Calculated properties

With DFT-r2SCAN, we obtain for Sc2As [P4/nmm] a volume of 19.9 Å³/atom.
With r2SCAN+rVV10, we obtain for In4Sb2Te3 [Imm2] a volume of 35.9 Å³/atom.